Calculated properties

| crystal | symmetry | case | theory | surface energy [J/m2] |
|---|---|---|---|---|
| (11-20)-oriented ZnMgO2 surface | #166 | thickness t = 9.1 Å | DFT (PBE) | 1.67 |